[transition-state theory on optB88-vdW//r2SCAN+rVV10] amorphous HfO2 film surface with an areal OH density of 6.7/nm², reaction O-H* + Hf(OiPr)4 → O-Hf(OiPr)3* + iPrOH (Hf(OiPr)4 = tetraisopropoxohafnium) at a full inhibitor layer of aniline (bound by aniline + OH* → C6H6N* + H2O; 4.2 per nm²), less one molecule per cell,, 1.19 nm² slab cell, gas phase at 10 Pa (remark: not checked against measurements; a surface atom is drawn up, over an unknown barrier; crowded by its periodic images; from a constrained structure, not a true saddle; one patch of a glass that a learned potential made; the true top may be higher; with estimated vibrations): log10 of the net rate per site in s⁻¹ at 150 °C, ignoring competing reactions = -1.3, log10 of the net rate per site in s⁻¹ at 250 °C, ignoring competing reactions = -1.6, log10 of the net rate per site in s⁻¹ at 350 °C, ignoring competing reactions = -2.2
[transition-state theory on optB88-vdW//r2SCAN+rVV10] bare Cu(100), reaction Ru(tmm)(CO)3 → Ru(tmm)(CO)2* + CO* (Ru(tmm)(CO)3 = tricarbonyl(trimethylenemethane)ruthenium), 1.01 nm² cell, gas at 10 Pa (remark: r2SCAN+rVV10 missed its lab check on sticking probabilities; a higher saddle may lie on the way; the adsorbed molecule has a nearly broken bond; the product can fall back, so it assumes a further step that takes 1 s): log10 of the net rate per site in s⁻¹ at 150 °C, ignoring competing reactions = 1.4, log10 of the net rate per site in s⁻¹ at 250 °C, ignoring competing reactions = 1.1, log10 of the net rate per site in s⁻¹ at 350 °C, ignoring competing reactions = -0.9, log10 of the net rate per site in s⁻¹ at 450 °C, ignoring competing reactions = -2.5
[transition-state theory on ωB97M-V//r2SCAN+rVV10] methylated amorphous SiO2 as a model for SiOCH, with 2.8 Si–CH3 nm⁻² and 1.4 OH nm⁻², reaction Ru(acac)2(CO)2 → Ru(acac)2(CO)* + CO (Ru(acac)2(CO)2 = bis(acetylacetonato)dicarbonylruthenium) at a full inhibitor layer of acetic acid (bound by AcOH + OH* → C2H3O2* + H2O; 0.7 per nm²), 1.45 nm² slab cell, gas phase at 10 Pa (remark: not checked against measurements; crowded by its periodic images; one patch of a glass that a learned potential made; the slab may have a lower form; with estimated vibrations): log10 of the net rate per site in s⁻¹ at 150 °C, ignoring competing reactions = -12.0, log10 of the net rate per site in s⁻¹ at 250 °C, ignoring competing reactions = -10.3, log10 of the net rate per site in s⁻¹ at 350 °C, ignoring competing reactions = -9.2
[transition-state theory on optB88-vdW//r2SCAN+rVV10] bare Ru(0001), reaction TaCl5 → TaCl4* + Cl* at a full inhibitor layer of butanethiol (bound by BuSH → C4H9S* + ½ H2; 5.7 per nm²), 1.57 nm² cell, gas at 10 Pa (remark: not checked against measurements; an unconfirmed saddle; the inhibitors move aside, over an unknown barrier; the product can fall back, so it assumes a further step that takes 1 s; with estimated vibrations): log10 of the net rate per site in s⁻¹ at 250 °C, ignoring competing reactions = -25.9, log10 of the net rate per site in s⁻¹ at 400 °C, ignoring competing reactions = -23.2, log10 of the net rate per site in s⁻¹ at 550 °C, ignoring competing reactions = -21.4
[transition-state theory on r2SCAN+rVV10] clean TiN (100) facet, reaction Mo(CO)6 → Mo(CO)5* + CO* at a full inhibitor layer of butylamine (bound by BuNH2 → C4H10N* + ½ H2; 5.6 per nm²), 1.78 nm² slab cell, gas phase at 10 Pa (remark: not checked against measurements; from a constrained structure, not a true saddle; its electronic state is in doubt; the final products' energy is unknown; with estimated vibrations): log10 of the net rate per site in s⁻¹ at 150 °C, ignoring competing reactions = -44.4, log10 of the net rate per site in s⁻¹ at 250 °C, ignoring competing reactions = -36.3, log10 of the net rate per site in s⁻¹ at 350 °C, ignoring competing reactions = -30.8
[transition-state theory on r2SCAN+rVV10] clean (110) surface of tungsten, reaction [C3H2N2]H* + HfCl4 → [C3H2N2]HfCl3* + HCl at a full inhibitor layer of imidazole (bound by imidazole → C3H3N2* + ½ H2; 6.1 per nm²), 1.48 nm² slab cell, gas phase at 10 Pa (remark: not checked against measurements; with estimated vibrations): log10 of the net rate per site in s⁻¹ at 150 °C, ignoring competing reactions = -11.7, log10 of the net rate per site in s⁻¹ at 250 °C, ignoring competing reactions = -9.7, log10 of the net rate per site in s⁻¹ at 350 °C, ignoring competing reactions = -8.3